Simulation summary

[rSCAN] Sc2O2Se in I4/mmm: calculated smallest direct gap = 2.450 eV
[DFT (PBEsol)] trigonal HgMg3S2Se2 in P3m1, #156 (remark: without LO-TO splitting): highest zone-center phonon frequency = 358 cm-1